* RbIn5S8 in C2/m, I substituting for S (site 4 of 4), 1 in 16: DFT (r2SCAN) substitution energy 1.13 eV
* G-phase Al12Mn, In substituting for Al (InAl), on 1 of 24 sublattice sites: r2SCAN+SOC substitution energy 0.72 eV
* ordered SnSi1.5Ge1.5C in C2, Pb substituting for Sn (PbSn), on 1 of 6 sublattice sites: DFT (PBEsol) substitution energy 0.77 eV
* thortveitite-type Sc2Ge2O7 in C2/m, As substituting for Ge, 1 in 8: DFT (r2SCAN) (remark: doubtful: two programs disagree under PBEsol) substitution energy 3.19 eV
* Ca2ScAgTe4 in P2/m, Cu substituting for Ca (site 2 of 2), 1 in 8: vdW-DF-C09 (remark: doubtful: it includes the strain energy of another functional's geometry) substitution energy 4.11 eV
* In2Si2O7 in C2/m, Ti substituting for In, 1 in 8: r2SCAN+D3(BJ) substitution energy -2.82 eV
* ordered W0.5Mo0.5S0.5Te1.5 in Cm, As substituting for Te (AsTe) (site 1 of 3), on 1 of 12 sublattice sites: rVV10 (remark: doubtful: it relaxed to a cell whose proportions differ from the given one's by over 8%) substitution energy 0.65 eV
* Al3PtTaTi in Amm2, Au substituting for Pt (AuPt), on 1 of 6 sublattice sites: DFT (PBEsol) substitution energy 0.83 eV
* Ag3Zr3S8 in R-3m, In substituting for Ag (InAg) (6-fold site), on 1 of 6 sublattice sites: DFT (r2SCAN) substitution energy -2.57 eV
* AlPt3 in P4/mbm, Co substituting for Al (CoAl), on 1 of 8 sublattice sites: DFT (PBEsol) substitution energy 3.16 eV
* Zr2NaAsTe2 in R-3m, Hf substituting for Zr (HfZr), on 1 of 8 sublattice sites: rev-vdW-DF2 (remark: doubtful: it includes the strain energy of another functional's geometry) substitution energy 0.37 eV
* GaIn6PAs6 in Imm2, Sn substituting for In (SnIn) (site 4 of 6), on 1 of 12 sublattice sites: MACE-MPA-0 (machine-learned potential) substitution energy 0.82 eV
* AlPd2La5 in Fmmm, Sn substituting for Al (SnAl), on 1 of 4 sublattice sites: DFT (r2SCAN) substitution energy -1.36 eV
* ordered Sn0.4Ge0.2Si0.4 in P-1, Bi substituting for Sn (BiSn) (next to 1 Ge, 2 Si and 1 Sn), on 1 of 12 sublattice sites: DFT (r2SCAN) (remark: doubtful: it includes the strain energy of another functional's geometry) substitution energy 0.99 eV
* Zn5Ag5Ca2 in Pmmm, Sr substituting for Ca (SrCa) (next to 10 Ag and 8 Zn), on 1 of 4 sublattice sites: r2SCAN+rVV10 substitution energy 0.02 eV
* Mo3Mg2O8 in P6_3mc, Mn substituting for Mg (MnMg) (4-fold site), on 1 of 4 sublattice sites: DFT (r2SCAN) (remark: doubtful: the cells may differ in a second way, such as a distortion that only some of them made, so their differences needn't come from the stated change) substitution energy 1.37 eV